{"compound": "zinc blende Al0.75Sc0.25N with Zn on 18.8% of the cation sites and compensating vacancies on 6.25% of the N sites", "system": "stress-free, one quasi-random Al27Sc12Zn9N45 cell", "method": "r2SCAN+rVV10", "average AIM (Bader) charge of Al [e]": 2.48, "average AIM (Bader) charge of Sc [e]": 1.85, "average AIM (Bader) charge of Zn [e]": 0.97, "average AIM (Bader) charge of N [e]": -2.17}
{"compound": "wurtzite-structure Al0.67Sc0.33N containing 8.33 at.% magnesium and 8.33 at.% titanium relative to total cations", "system": "stress-free, one quasi-random Al24Sc16Ti4Mg4N48 cell", "method": "r2SCAN+rVV10", "average AIM (Bader) charge of Al [e]": 2.49, "average AIM (Bader) charge of Sc [e]": 1.88, "average AIM (Bader) charge of Ti [e]": 2.03, "average AIM (Bader) charge of Mg [e]": 1.70, "average AIM (Bader) charge of N [e]": -2.18}
{"compound": "layered hexagonal (held flat) AlN with La on 8.33% of the cation sites", "system": "clamped to the wurtzite phase's (0001) plane at 0% biaxial strain, one quasi-random Al44La4N48 cell", "method": "r2SCAN+rVV10", "average AIM (Bader) charge of Al [e]": 2.51, "average AIM (Bader) charge of La [e]": 1.77, "average AIM (Bader) charge of N [e]": -2.45}
{"compound": "zinc blende AlN doped with 37.5% Sc on the cation sites", "system": "stress-free, one quasi-random Al30Sc18N48 cell", "method": "r2SCAN+rVV10", "average AIM (Bader) charge of Al [e]": 2.48, "average AIM (Bader) charge of Sc [e]": 1.86, "average AIM (Bader) charge of N [e]": -2.25}
{"compound": "antipolar orthorhombic (Pbca) Hf0.5Zr0.5O2 with Al on 12.5% of the cation sites and Nb on 12.5% of the cation sites", "system": "stress-free, one quasi-random Hf12Zr12Al4Nb4O64 cell", "method": "r2SCAN+rVV10", "average AIM (Bader) charge of Al [e]": 2.60, "average AIM (Bader) charge of Hf [e]": 2.73, "average AIM (Bader) charge of Zr [e]": 2.69, "average AIM (Bader) charge of Nb [e]": 2.87, "average AIM (Bader) charge of O [e]": -1.36}
{"compound": "Al/F co-substituted tetragonal ZrO2 of space group P42/nmc, with Al on 12.5% of cation sites and F on 6.25% of anion sites", "system": "stress-free, one quasi-random Zr28Al4O60F4 cell", "method": "r2SCAN+rVV10", "average AIM (Bader) charge of Al [e]": 2.60, "average AIM (Bader) charge of Zr [e]": 2.69, "average AIM (Bader) charge of O [e]": -1.37, "average AIM (Bader) charge of F [e]": -0.86}
{"compound": "wurtzite AlN with Ca on 16.7% of the cation sites and Ta on 8.33% of the cation sites", "system": "stress-free, one quasi-random Al36Ca8Ta4N48 cell", "method": "r2SCAN+rVV10", "average AIM (Bader) charge of Al [e]": 2.49, "average AIM (Bader) charge of Ca [e]": 1.43, "average AIM (Bader) charge of Ta [e]": 2.47, "average AIM (Bader) charge of N [e]": -2.31}
{"compound": "ZrO2:Al,Ga (antipolar Pbca, Al = 3.12% of cations, Ga = 3.12% of cations, compensating V_O = 1.56% of O sites)", "system": "stress-free, one quasi-random Zr30AlGaO63 cell", "method": "r2SCAN+rVV10", "average AIM (Bader) charge of Al [e]": 2.59, "average AIM (Bader) charge of Zr [e]": 2.69, "average AIM (Bader) charge of Ga [e]": 2.00, "average AIM (Bader) charge of O [e]": -1.35}
{"compound": "Ga-substituted Al0.67Sc0.33N in the layered hexagonal phase, kept flat, with Ga at 16.7% cation-site occupancy", "system": "clamped to the wurtzite phase's (0001) plane at -3% biaxial strain, one quasi-random Al24Sc16Ga8N48 cell", "method": "r2SCAN+rVV10", "average AIM (Bader) charge of Al [e]": 2.51, "average AIM (Bader) charge of Sc [e]": 1.85, "average AIM (Bader) charge of Ga [e]": 1.66, "average AIM (Bader) charge of N [e]": -2.15}
{"compound": "Al-doped m-Hf0.5Zr0.5O2 (P21/c), 6.25 cat% Al, with 1.56% compensating O vacancies", "system": "clamped to the polar phase's (001) plane at +2% biaxial strain, in its own lowest orientation, one quasi-random Hf15Zr15Al2O63 cell", "method": "r2SCAN+rVV10", "average AIM (Bader) charge of Al [e]": 2.59, "average AIM (Bader) charge of Hf [e]": 2.72, "average AIM (Bader) charge of Zr [e]": 2.68, "average AIM (Bader) charge of O [e]": -1.37}
{"compound": "polar Pca2₁ phase of HfO2 with 6.25 cat.% Al and compensating vacancies on 1.56% of O sites", "system": "(111) film at +1% biaxial strain, one quasi-random Hf30Al2O63 cell", "method": "r2SCAN+rVV10", "average AIM (Bader) charge of Al [e]": 2.59, "average AIM (Bader) charge of Hf [e]": 2.73, "average AIM (Bader) charge of O [e]": -1.38}
{"compound": "Al-doped m-HfO2 (P21/c), 18.8 cat% Al, with 4.69% compensating O vacancies", "system": "stress-free, one quasi-random Hf26Al6O61 cell", "method": "r2SCAN+rVV10", "average AIM (Bader) charge of Al [e]": 2.59, "average AIM (Bader) charge of Hf [e]": 2.71, "average AIM (Bader) charge of O [e]": -1.41}
{"compound": "Zn-doped zincblende Al0.67Sc0.33N (18.8% cation substitution) with charge-compensating vacancies on 6.25% of the N sites", "system": "stress-free, one quasi-random Al23Sc16Zn9N45 cell", "method": "r2SCAN+rVV10", "average AIM (Bader) charge of Al [e]": 2.47, "average AIM (Bader) charge of Sc [e]": 1.86, "average AIM (Bader) charge of Zn [e]": 0.98, "average AIM (Bader) charge of N [e]": -2.12}
{"compound": "rock salt AlN with Zn on 25% of the cation sites and V on 12.5% of the cation sites", "system": "stress-free, one quasi-random Al30Zn12V6N48 cell", "method": "r2SCAN+rVV10", "average AIM (Bader) charge of Al [e]": 2.53, "average AIM (Bader) charge of V [e]": 2.01, "average AIM (Bader) charge of Zn [e]": 1.21, "average AIM (Bader) charge of N [e]": -2.14}
{"compound": "w-Al0.75Sc0.25N:Ga with Ga at 16.7% of cation sites", "system": "stress-free, one quasi-random Al28Sc12Ga8N48 cell", "method": "r2SCAN+rVV10", "average AIM (Bader) charge of Al [e]": 2.50, "average AIM (Bader) charge of Ga [e]": 1.65, "average AIM (Bader) charge of Sc [e]": 1.89, "average AIM (Bader) charge of N [e]": -2.20}
{"compound": "layered hexagonal (held flat) Al0.75Sc0.25N with In on 16.7% of the cation sites", "system": "stress-free, one quasi-random Al28Sc12In8N48 cell", "method": "r2SCAN+rVV10", "average AIM (Bader) charge of Al [e]": 2.50, "average AIM (Bader) charge of In [e]": 1.62, "average AIM (Bader) charge of Sc [e]": 1.89, "average AIM (Bader) charge of N [e]": -2.20}